crystal & functional & interface energy [J/m²] \\
\hline
diamond(111)/PtGa$_{2}$ interface & DFT (r2SCAN) & 3.33 \\
Sc5Si3 on Si(110), with segregated Li & DFT (r2SCAN) & 0.39 \\
Tm on In2AsP(001) & DFT (r2SCAN) & -2.81 \\
Si(100)/NiSi$_{2}$ interface, with Au segregated at the interface & DFT (r2SCAN) & 0.70 \\
Sr on InAlP2(110) & DFT (r2SCAN) & -2.15 \\
ScRh on H-terminated diamond(111) & DFT (r2SCAN) & 0.74 \\
Y3Si5 on 4H-SiC(0001) & DFT (r2SCAN) & 1.70 \\
Si(111)/CoGa$_{3}$ interface & DFT (r2SCAN) & 1.10 \\
F-terminated diamond(111)/NiSi$_{2}$ interface & DFT (r2SCAN) & -4.60 \\
Si(110)/TaSi$_{2}$ interface, with P segregated at the interface & DFT (r2SCAN) & 1.38 \\
ZnS(001)/TiC interface & DFT (r2SCAN) & -0.08 \\
PdGe on Si(110) & DFT (r2SCAN) & 0.51 \\
c-BN(110)/VNi$_{2}$ interface & DFT (r2SCAN) & 3.46 \\
Si(110)/Ta$_{3}$Au interface & DFT (r2SCAN) & 0.51 \\
PtSi on InAlP2(110) & DFT (r2SCAN) & 0.80 \\
Nb2Se on Si(111) & DFT (r2SCAN) & 0.47 \\
AlGaN$_{2}$(0001)/MgIr$_{2}$ interface & DFT (r2SCAN) & 0.75 \\
AlGaSb$_{2}$(110)/CoSi$_{2}$ interface & DFT (r2SCAN) & 1.29 \\
β-Ga$_{2}$O$_{3}$(001)/ReB$_{2}$ interface & DFT (r2SCAN) & 3.45 \\
Nb3Te4 on AlP(001) & DFT (r2SCAN) & 0.73 \\
Si(100)/PtSi interface, with Y segregated at the interface & DFT (r2SCAN) & 0.25 \\
OsB2 on AlAs(001) & DFT (r2SCAN) & 1.92 \\
β-Ga$_{2}$O$_{3}$($\bar{2}$01)/Sb interface & DFT (r2SCAN) & 1.12 \\
Ge(110)/Cd interface & DFT (r2SCAN) & 0.64 \\
AlGaN$_{2}$(0001)/ScAg$_{4}$ interface & DFT (r2SCAN) & 0.39 \\
Pd3Sn on 6H-SiC(0001) & DFT (r2SCAN) & 1.01 \\
AlN(000$\bar{1}$)/IrSi interface & DFT (r2SCAN) & 1.95 \\
6H-SiC(0001)/Ru interface & DFT (r2SCAN) & 1.45 \\
CoAs on 6H-SiC(0001) & DFT (r2SCAN) & 1.30 \\
InAlAs$_{2}$(001)/In interface & DFT (r2SCAN) & 0.37 \\
Si(100)/Ca$_{5}$Si$_{3}$ interface, with P segregated at the interface & DFT (r2SCAN) & -0.16 \\
TiZn2 on 4H-SiC(0001) & DFT (r2SCAN) & 0.67 \\